First-principles data

We ran r2SCAN+rVV10 on a niobium adatom on tungsten (100) (remark: the slab's magnetism may be an artefact) and found that its energy change on exchange with a top-layer atom is 0.093 eV.